Computed values

NbHfAsP (space group P-6m2) | MACE-MPA-0 (machine-learned potential) | lowest ω_opt(Γ) (< 0 if imaginary) 77.02 cm-1